Simulation summary

r²SCAN+rVV10 run on polar orthorhombic (Pca21) HfO2 with Sn on 18.8% of the cation sites, zero stress, single Hf26Sn6O64 SQS, lowest-energy unconstrained switching path found, 32 f.u. reversed (remark: the saddle is unconfirmed) finished: transition-state cell volume normalized per cation site = 34.89 Å³, calculated E_gap (at the transition state) = 4.53 eV
r²SCAN+rVV10 run on polar Pca2₁ phase of ZrO2 with 6.25 cat.% Y and 6.25 cat.% Ta, (001) film, +2% biaxial strain, one Zr28Y2Ta2O64 SQS, lowest-barrier unconstrained switching path found, 32 f.u. finished: transition-state cell volume normalized per cation site = 35.27 Å³, calculated E_gap (at the transition state) = 4.31 eV